DFT results

WCaBa2O6(001) surface [I4/m], CaWO4 termination above O, from the bulk band edges by DFT (r2SCAN) => electron affinity (EA) 2.38 eV
GaP, hydrogen-vacancy pair (H_i–V_P) by hybrid DFT (HSE06) (remark: v_P–H_i can rearrange into a lower defect) => total magnetization for charge state q = +2 0 μB, total magnetization for charge state q = 0 0 μB, total magnetization for charge state q = -1 1 μB
cristobalite-like GeSe2 [I-42d] by r²SCAN+rVV10 => V/N 27.0 Å^3/atom
2H-NbS2, sulfur vacancy hopping, ion charge: -2, path: the easiest that leads in all three directions by r²SCAN+rVV10 on a learned potential's paths => energy barrier for 3D migration 3.01 eV
Cr2GaKO8(11-2) surface [C2/m], O termination above O and 2 O, from the bulk band edges by hybrid DFT (HSE06) => valence band maximum below the vacuum level 8.92 eV
3R-WS2, vacancy on the sulfur sublattice (VS), under growth conditions most conducive to the defect, on the 3a site at (0, 0, 0.42) by r²SCAN+rVV10 with HSE06 band edges => defect formation energy E^f for a mid-gap Fermi level 1.86 eV
MoCaO4(101) surface [I4_1/amd], O termination above Mo, O and 2 O, from the bulk band edges by DFT (r2SCAN) => electron affinity (EA) 5.38 eV
Cu2GaAlSe2S2 [C2], (11-1) surface, ending in Cu over Se, from the bulk band edges by DFT (r2SCAN) => valence band maximum below the vacuum level 5.28 eV
Al3ScN4 [Cm], vacancy on the aluminum sublattice (VAl), under growth conditions most conducive to the defect, on the 2a site at (0.24, 0, 0.9) by r²SCAN with HSE06 band edges => formation energy (charge +3, Fermi level at VBM) 3.02 eV, formation energy (charge +2, Fermi level at VBM) 4.25 eV, formation energy (charge 0, Fermi level at VBM) 6.86 eV, formation energy (charge -1, Fermi level at VBM) 8.69 eV, formation energy (charge -2, Fermi level at VBM) 10.97 eV, formation energy (charge -3, Fermi level at VBM) 13.76 eV
baddeleyite-type HfO2, niobium-barium pair (NbHf–BaHf) by hybrid DFT (HSE06) (remark: the host may rearrange around Ba_Hf–Nb_Hf(+2); a lower state of Ba_Hf–Nb_Hf(+2) may be missing; the host may rearrange around Ba_Hf–Nb_Hf(+1)) => (+2/+1) charge transition level above the VBM 0.52 eV, (+2/+1) charge transition level below the CBM 5.17 eV
gamma-MoCuO4(010) surface, O termination above MoO, Cu, O, O and O by DFT (r2SCAN) => local magnetic moment of the topmost Cu atoms 0.65 μB
tetragonal β-Bi2O3, lead-for-bismuth substitution (PbBi), in the growth environment that most promotes this defect by r²SCAN with HSE06 band edges => formation energy (charge +1, Fermi level at VBM) -0.07 eV, formation energy (charge 0, Fermi level at VBM) 1.17 eV, formation energy (charge -1, Fermi level at VBM) 2.14 eV
Cd2Sn2Sb3P [C2], (001) surface, ending in half a plane of Sb over Cd by r²SCAN+rVV10 => direction-averaged surface stress (tensile positive) 1.5 N/m
C40 CrSi2 by r²SCAN with HSE06 band edges => p-type pinning energy E_pin(p) − E_VBM -1.05 eV, n-type pinning energy below the conduction band minimum 0.58 eV
rutile GeO2 [P4_2/mnm], hydrogen-vacancy pair (H_i–V_O) by DFT (r2SCAN) => metastable (+3/+2) charge transition level above the VBM 1.44 eV
Nb5Zr(110) surface [Cmmm], Nb termination above Nb and Nb by DFT (r2SCAN) => work function Φ 3.90 eV
InBa2SbSe5 [Cmc2_1], potassium-for-barium substitution (KBa), on the 4a site, fractional coordinates 0, 0.13, 0.38 by hybrid DFT (HSE06) (remark: By its imaginary polar vibration the perfect crystal would distort at 0 K, and these numbers are for the undistorted form) => (0/−1) charge transition level above the VBM 0.00 eV, (0/−1) charge transition level below the CBM 1.48 eV
L12 Fe3Ge, dilute Ga dopant by DFT (r2SCAN) (remark: it replaces Ge) => enthalpy of dissolution per solute atom at saturation -0.01 eV, relaxation volume ΔV_rel -1.1 Å³ per solute atom, magnetic moment of the solute atom -0.2 μB
Ni3Fe [I4/mmm], dilute Cu dopant by DFT (r2SCAN) (remark: it replaces Ni) => enthalpy of dissolution per solute atom at saturation 0.28 eV, relaxation volume ΔV_rel 0.8 Å³ per solute atom
SmSr2SbO6 [P2_1/c], silicon-for-antimony substitution (SiSb), in the growth environment that most promotes this defect by r²SCAN with HSE06 band edges (remark: further charges may be stable) => formation energy (charge 0, Fermi level at VBM) 3.48 eV, formation energy (charge -1, Fermi level at VBM) 5.11 eV
Si, fluorine-arsenic pair (F_i–As_Si) by hybrid DFT (HSE06) (remark: shallow levels aren't counted) => highest stable charge state q_max 2 e, minimum stable defect charge q 0 e
Ga4SbAs3 [P-43m], Sb on As's site, in the growth that favours it most by r²SCAN+rVV10 with HSE06 band edges => formation energy (charge 0, Fermi level at VBM) 0.02 eV
ullmannite-type IrSbSe, vacancy on the selenium sublattice (VSe), in the growth environment that most promotes this defect by r²SCAN with HSE06 band edges (remark: further charges may be stable) => formation energy (charge +2, Fermi level at VBM) 1.73 eV, formation energy (charge +1, Fermi level at VBM) 2.22 eV, formation energy (charge 0, Fermi level at VBM) 2.81 eV, formation energy (charge -1, Fermi level at VBM) 4.38 eV
ZrPtSi [Pnma], dilute P solute by DFT (r2SCAN) (remark: it replaces Si; with a chemical potential of -1.29 eV for the replaced atom) => E_sol relative to the pure solute element -1.27 eV